DFT results

Task: estimate the r2SCAN result for monoclinic SnGeC$_{4}$ (Cm).
Answer: average C-site bond length (4 nearest neighbors) 1.802 Å